Calculated properties

Ag6AmF12 in P-1
functional: DFT (r2SCAN)
mean Bader basin volume (Ag): 18.6 Å³
mean Bader basin volume (Am): 16.3 Å³
mean Bader basin volume (F): 14.3 Å³

tetragonal CoPt9Ti2 in #123
functional: DFT (r2SCAN)
mean Bader basin volume (Ti): 8.7 Å³
mean Bader basin volume (Co): 10.1 Å³
mean Bader basin volume (Pt): 16.8 Å³

LiTlTiTe3 in P21/m
functional: r²SCAN+rVV10
mean Bader basin volume (Li): 3.7 Å³
mean Bader basin volume (Tl): 31.0 Å³
mean Bader basin volume (Ti): 11.3 Å³
mean Bader basin volume (Te): 40.6 Å³

orthorhombic In14MgSn in #38
functional: DFT (r2SCAN)
mean Bader basin volume (Mg): 9.1 Å³
mean Bader basin volume (In): 26.8 Å³
mean Bader basin volume (Sn): 31.3 Å³

tetragonal La2Rh4Sb3Zr in #115
functional: DFT (r2SCAN)
mean Bader basin volume (La): 22.4 Å³
mean Bader basin volume (Zr): 15.7 Å³
mean Bader basin volume (Rh): 21.9 Å³
mean Bader basin volume (Sb): 23.0 Å³

triclinic I10RuY6 in #2
functional: r²SCAN+rVV10
mean Bader basin volume (Y): 17.1 Å³
mean Bader basin volume (Ru): 38.2 Å³
mean Bader basin volume (I): 48.2 Å³

orthorhombic IrNbS4 in #31
functional: r²SCAN+rVV10
mean Bader basin volume (Ir): 15.0 Å³
mean Bader basin volume (Nb): 11.5 Å³
mean Bader basin volume (S): 22.3 Å³

In2Ti3S8 in C2/m
functional: DFT (r2SCAN)
mean Bader basin volume (In): 18.9 Å³
mean Bader basin volume (Ti): 9.5 Å³
mean Bader basin volume (S): 26.4 Å³

triclinic C11H15N3O3 in #2
functional: r²SCAN+rVV10
mean Bader basin volume (C): 8.5 Å³
mean Bader basin volume (H): 5.8 Å³
mean Bader basin volume (O): 17.0 Å³
mean Bader basin volume (N): 15.7 Å³

monoclinic Co2FeHf8 in #12
functional: DFT (r2SCAN)
mean Bader basin volume (Hf): 17.7 Å³
mean Bader basin volume (Fe): 23.2 Å³
mean Bader basin volume (Co): 21.0 Å³

monoclinic La6PSb2Se3 in #12
functional: r²SCAN+rVV10
mean Bader basin volume (La): 23.7 Å³
mean Bader basin volume (Sb): 41.6 Å³
mean Bader basin volume (P): 33.9 Å³
mean Bader basin volume (Se): 34.6 Å³

tetragonal HfNb2Pd9 in #139
functional: DFT (r2SCAN)
mean Bader basin volume (Hf): 12.5 Å³
mean Bader basin volume (Nb): 12.9 Å³
mean Bader basin volume (Pd): 16.4 Å³